First-principles data

- clean (010) surface of β-Ga2O3, C atom (bonded to H and 2 C, and to Ga of the surface) of intact adsorbed acetylacetone (enol), areal coverage of 0.73 per square nanometer: PBEsol ΔSCF on r2SCAN+rVV10 geometries (remark: its lab check passed, but had no case like this; the surface is metastable, as it has a lower form; at best metastable, as a reacted form is lower; a bond of the surface opens) C 1s core-level binding energy (CLBE, from the surface's pre-adsorption vacuum level, aligned to one measured peak) 290.10 eV
- an extra Ag atom in hydrogenated amorphous silicon nitride (SiN:H) with 20% H, charge +1, Fermi level at mid-gap, mean over cells' lowest sites: DD-PBE0 on r2SCAN geometries (remark: not checked against measurements; the glass is a bond-switching model; the glass settled further in some cells; the guest binds to a flaw of the glass in some cells) incorporation energy relative to an isolated Ag atom -0.99 eV
- CH2CCH(CH2)O(ads) → CH2CH(O)CCH(ads) + H(ads) on the Ir(100) surface: rev-vdW-DF2 (remark: not checked against measurements) reaction energy for separately adsorbed reactants and products -0.34 eV
- CH3C(CH)CH adsorbed on the Al/Cu-terminated (101) surface of θ-CuAl2: r2SCAN+rVV10//rev-vdW-DF2 (remark: the same calculation in rev-vdW-DF2 missed its lab check; the surface itself rearranges) formation energy referenced to gas-phase CH4 and H2 4.51 eV
- amorphous Ga-Zn mixed oxide with a molar Ga-to-Zn ratio of 1:1, Ga atom (bonded to 4 O; 3.35 Å from the defect) at interstitial H (charge +1; as a hydroxyl; nearest metals Zn at 2.3 Å, Ga at 2.6 Å, Ga at 2.6 Å, Zn at 2.6 Å and Zn at 2.7 Å): r2SCAN meta-GGA (remark: such values missed their lab check; a learned potential made the glass) quadrupole interaction constant C_Q of the ⁷¹Ga nucleus 12.6 MHz, electric field gradient asymmetry parameter 0.87
- reaction Ru(EtCp)2* → Ru(cyclo[C(CHCH3)CHCHCHCH])(EtCp)* + H* on Al-terminated RuAl(100) precovered with 6.2 CH3 per nm², supercell area of 1.61 nm²: harmonic transition-state theory on RPBE//rev-vdW-DF2 (remark: may be too fast, as any rise to the separated fragments isn't counted) log10 of the reactive uptake coefficient at 300 °C, excluding site blocking by the layer -30.5
- Li_i in amorphous W36Si14N50, relaxed from the largest voids, site-averaged: r2SCAN meta-GGA (remark: this method missed its lab check; a learned potential made the glass; single hops understate the barrier to diffusion) E_m of the easiest single hop 1.35 eV
- rocksalt MgO, Os incorporated on the Mg sublattice (Os(Mg)), charge +2, spin 1, about D4h symmetry, nucleus: O with 1 Os at 1.98 Å and 5 Mg at 2.17 to 2.30 Å, 1.98 Å from the atom with the most spin, mean of 2 alike: HSE06 hybrid DFT integrated p spin density inside the atomic PAW sphere 0.096 electrons
- Ni(CH2CHCH)Cp adsorbed on Ni/Si-terminated NiSi(010) (axes b < a < c): optB88-vdW//rev-vdW-DF2 (remark: the same calculation in rev-vdW-DF2 missed its lab check; an adsorbate's ring lies on the surface, and has nearly left its metal) formation energy w.r.t. Ni(s) + CH4(g) + H2(g) 7.11 eV
- Ge(001)–GeO2 interface model 2, Ge dangling bond (backed by three Ge) (charge -1; 0.3 Å into the amorphous GeO2 from the interface; nearest its centre are Ge at 0.0 Å, Ge at 2.5 Å and Ge at 2.6 Å) in a stack: PBEsol on HSE06 geometries (remark: atoms' shifts narrowly missed their lab check; one small model of the interface) defect-induced initial-state O 1s core-level shift for one atom 3.6 Å from the defect center -0.21 eV, defect-induced initial-state O 1s core-level shift for one atom 3.7 Å from the defect center -0.50 eV, change in O 1s binding energy on introducing the defect (initial-state model, 2-atom average for the lower-valued of 2 kinds of site 3.8 Å from the defect centre) -0.40 eV, defect-induced ΔE_B(O 1s) (initial state, one atom 3.8 Å from the defect center, higher of 2 distinct values there) -0.33 eV, defect-induced initial-state Ge 2p core-level shift for one atom 3.9 Å from the defect center -0.16 eV, initial-state Ge 2p core-level shift (CLS) in binding energy due to the defect for a single atom at 4.0 Å from its centre (3rd highest in value of 3 inequivalent sites there) -0.28 eV
- zincblende AsGa, As-on-Ga antisite adjacent to a vacancy on the Ga sublattice (As(Ga)–V(Ga)), charge 0, spin 1/2, about C1 symmetry, nucleus: As with 3 Ga at 2.42 to 2.45 Å, 3.66 Å from the atom with the most spin: HSE06 hybrid DFT (remark: probably depends on the cell's size; the isotropic part lacks core polarization; in a test radical the isotropic part was over 25% off the all-electron value) ⁷⁵As A-tensor principal value closest to zero 62.7 MHz, arsenic-75 hyperfine tensor eigenvalue with the middle absolute value 63.7 MHz, ⁷⁵As principal hyperfine coupling constant of largest magnitude 102 MHz
- ordered AlSb0.75As0.25 (#215), Sn incorporated on the As sublattice (Sn(As)), ordered alloy, chemical potentials referenced to the elemental phases: r2SCAN+rVV10 with HSE06 band edges (remark: not checked against measurements) defect formation energy at mid-gap 1.75 eV, most stable charge state with the Fermi level at midgap -1 e
- one Au atom dissolved in the fluorosilicate dielectric (SiOF) with 7% F, charge q = -1, E_F − E_VBM = E_g/2, mean of the per-cell minimum-energy sites: PBEsol on r2SCAN geometries (remark: not checked against measurements; the glass is a bond-switching model) dissolution energy relative to bulk Au 3.88 eV, incorporation energy relative to an isolated Au atom 0.15 eV
- α-AlF3(01-12) at its sixfold site, ligand transfer F* + SiBr4 → Br* + SiFBr3, which hands Br to a top Al atom (originally bonded to 6 F), 1.92 nm² cell: ωB97M-V//r2SCAN+rVV10 (remark: not checked against measurements) energy of the most strongly bound state found relative to the separated reactants -1.41 eV, ΔE_rxn from the most strongly bound state found to the separated products 1.20 eV
- atomic fluorine incorporated interstitially just below the Si-terminated (011) facet of IrSi, axes b < a < c, F adlayer of 5.1 atoms/nm² (4 per cell), minimum-energy site ≤ 2.15 Å deep for the most weakly bound atom, with the rest left on the surface: r2SCAN+rVV10 on rescaled rev-vdW-DF2 geometries (remark: the same calculation in rev-vdW-DF2 missed its lab check on pure metals; a host atom moved far off its site) energy with respect to surface-adsorbed F 3.83 eV
- MoP (#187), Ag diffusing interstitially: PBEsol on r2SCAN geometries (remark: not checked against measurements) E_m in the (001) plane 0.85 eV, migration energy for three-dimensional diffusion 1.76 eV, solution energy at the highest saddle point, relative to bulk Ag 8.16 eV
- diamond cubic Si, Au on a lattice site adjacent to Sn on a lattice site (Au(Si)–Sn(Si)), total magnetization (μB): 2 for q = +1, 1 for q = 0: DD-r2SCAN (remark: the spin is unsure; such values missed their lab check) full width at half maximum of the emission band at 0 K for hole capture at charge 0 0.10 eV
- CN4Si2 (#41), Co incorporated on the Si sublattice (Co(Si)): r2SCAN meta-GGA Q_Bader(Co), q = 0 1.54 e, Q_Bader(Co), q = -1 1.45 e, Q_Bader(Co), q = -2 1.22 e
- monoclinic HfO2, Al incorporated on the Hf sublattice adjacent to Cu at an interstitial site (Al(Hf)–Cu(i)), charge -1, spin 1/2, about C1 symmetry, nucleus: Cu with 2 O at 1.92 to 1.95 Å, 1 Al at 2.53 Å and 3 Hf at 2.60 to 2.84 Å, part of the defect and with the most spin: HSE06 hybrid DFT (remark: not checked against measurements; this charge is never the stable one) ⁶³Cu quadrupole coupling constant C_Q -47.2 MHz, asymmetry parameter η 0.75
- 4H-CSi (#186), Si-on-C antisite adjacent to vanadium incorporated on the Si sublattice, 4H polytype, charge 0, spin 1/2, on the quasi-cubic site of C and the quasi-cubic site of Si, about C1 symmetry, nucleus: Si with 3 C at 1.88 to 1.89 Å and 1 Si at 2.19 Å, 3.77 Å from the atom with the most spin: HSE06 hybrid DFT (remark: the isotropic part lacks core polarization) smallest-magnitude principal value of the ²⁹Si hyperfine tensor -14.1 MHz, median-magnitude eigenvalue of A(²⁹Si) -14.3 MHz, silicon-29 hyperfine interaction along the principal axis of strongest coupling -18.7 MHz
- ordered Ga0.75Al0.25P (#215), Bi incorporated on the Ga sublattice (Bi(Ga)), chemically ordered alloy: r2SCAN with HSE06 band edges (remark: a further charge may be stable) highest stable charge q 2 e, q_min (lowest stable charge state) 0.00 e
- Ge(111) with one Br on each top Ge atom, etch step (*Ge)3GeBr + H2O(g) + H2O(g) → (*Ge)3Ge(OH) + HBr(g) + H2O(g) (H2O replacing Br, with a second H2O as the proton's relay), 1.25 nm² supercell: r2SCAN+rVV10 d_Ge-O (new bond, product) 1.78 Å
- aqueous reaction Si(OH)2F-NHSiH3 + HF + H3PO4 (Si–N cleavage, silicon nitride cluster model), microsolvated by 3 additional H2O, c(preassociated etchant) = 1 mol/L, competing associative path, not the lowest path found: PBE0-D3(BJ)/SMD//B3LYP-D4 (remark: this method missed its lab check; ωB97M-V's Si-N barriers are far below those from measured etch rates) effective activation Gibbs energy at 25 °C (maximum rise above the lowest preceding minimum, reactants included) 53.6 kJ/mol
- amorphous indium gallium zinc oxide with an atomic ratio of In:Ga:Zn = 2:3:1, no defects introduced: LAK on r2SCAN geometries (remark: such values missed their lab check; a learned potential made the glass) ¹⁷O ⟨abs(C_Q)⟩ (mean over 8 quenched cells) 3.89 MHz, mean absolute ¹⁷O quadrupolar coupling constant C_Q (minimum of 8 quenched samples) 3.68 MHz, largest site-averaged ¹⁷O C_Q magnitude among 8 quenched models 4.07 MHz, sample-to-sample 1σ of the mean ¹⁷O quadrupolar coupling strength C_Q, 8 quenched samples 0.14 MHz, mean magnitude of the ⁶⁷Zn nuclear quadrupole coupling constant C_Q, averaged over 8 quenched samples 21.8 MHz, minimum mean magnitude of the ⁶⁷Zn nuclear quadrupole coupling constant C_Q over 8 quenched samples 19.5 MHz
- F⁻-mediated splitting of In(OH)F(H2O)-NHIn(OH)2(H2O) (InN model cluster) at its In–N bond under aqueous conditions, 3 additional explicit H₂O, etchant at 1 mol L⁻¹, path starting with binding of the new group at the metal center: r2SCAN-D4/SMD//B3LYP-D4 (remark: this method missed its lab check; includes the metal's uptake of water; the metal may hold too few waters; forms with a further bridge, which can be much lower, were left out) Gibbs free energy of the reactant complex relative to the separated reactants at 25 °C -42.9 kJ/mol, Gibbs free energy of the first transition state (In-F bond formation and In-O bond cleavage) relative to the separated reactants at 25 °C -15.9 kJ/mol, Gibbs free energy of the intermediate (bond intact, new non-water ligand on the metal) relative to the separated reactants at 25 °C -44.2 kJ/mol, free energy of the product complex with respect to the isolated reactants at 25 °C -61.1 kJ/mol
- hydroxylated monoclinic ZrO2(-111) surface (4.5 bridging OH/nm²), C atom (bonded to O and Co; one of 2 alike) of intact adsorbed CoCp(CO)2, areal coverage of 0.75 per square nanometer: r2SCAN+rVV10 C-O bond distance 1.15 Å, C-Co bond distance 1.71 Å, height above the topmost non-hydrogen atom of the adsorbate-free surface 1.6 Å
- a single Co adatom on Ta(110) with W in a quarter of its top layer: RPBE (remark: not checked against measurements; functionals disagree on its spin; the added element's arrangement is assumed) adatom migration barrier for hopping in the most favorable direction 0.773 eV
- clean cubic TaN(100) in a distorted geometry, N atom (bonded to 2 C and Si, and to Ta of the surface; one of 2 alike) of intact adsorbed SiH2(NEt2)2, areal coverage of 0.65 per square nanometer: r2SCAN on r2SCAN+rVV10 geometries (remark: the thin slab distorts; the surface is metastable, as it has a lower form; the hole is probably overscreened in this small cell) final-state partial charge on N from Bader analysis, including the charge of the core hole -1.30 e, adsorbate Bader electron gain in the core-hole state (overstates charge transfer) 0.48
- perovskite (BaZrO3)_8 containing 2 substitutional Sn at Zr positions, one quasi-random cell, stress-free, space group Cmcm, pseudocubic axes a ≤ b ≤ c: DFT (PBEsol) (remark: not checked against measurements; its symmetry isn't settled) cell length a 4.162 Å, lattice constant b 4.162 Å, c-axis lattice constant 4.170 Å, V per formula unit 72.21 Å3, avg. ∠M–X–M (X = anion linking MX₆ octahedra) 173.3 deg, maximum deviation from 90° of the angles between lattice vectors 0.1 deg
- the reaction CH3OH* + O* → CH3O* + OH* on Ru(0001) precovered with 9.8 O per nm², 1.02 nm² cell: harmonic transition-state theory on r2SCAN+rVV10//rev-vdW-DF2 (remark: the same calculation in rev-vdW-DF2 missed its lab check on clean surfaces' barriers) log10 k_fwd (s⁻¹ per site, unit coverages) at 200 °C 9.8, log10 k_fwd (s⁻¹ per site, unit coverages) at 300 °C 10.3, log10 k_fwd (s⁻¹ per site, unit coverages) at 400 °C 10.7, 300 °C reverse rate constant per site at unit coverages, log10(k/s⁻¹) 11.8
- hcp Ti (10-16)[1-210] symmetric tilt grain boundary: DFT (PBEsol) (remark: the same calculation in r2SCAN missed its lab check) E_GB 0.800 J/m^2
- the gas-phase ion-pair formation e⁻ + SeH(hmds) → Se(hmds)⁺ + H⁻ + e⁻, hmds: bis(trimethylsilyl)amido: ωB97M-V//ωB97X-D3(BJ) (remark: not checked against measurements; a ground state's spin is unsure) thermochemical reaction threshold ΔE(0 K) 9.46 eV